DFT (r2SCAN) gives Os incorporated on the Ni sublattice (OsNi) in NiAl [Pm-3m] a Bader charge of Os of -3.78 e, a magnetic moment of Os of 0 μB, a relaxation volume of 4.5 Å³, a shortest Os-Al distance of 2.52 Å and a shortest Os-Ni distance of 2.86 Å.
DFT (r2SCAN) gives Os hopping between interstitial positions in MoSi2 [I4/mmm] a Bader charge of Os (in the lowest state) of -3.06 e, a magnetic moment of Os (in the lowest state) of 0.22 μB, a relaxation volume (in the lowest state) of 29.5 Å³, a shortest Os-Si distance (in the lowest state) of 2.18 Å and a shortest Os-Mo distance (in the lowest state) of 2.67 Å.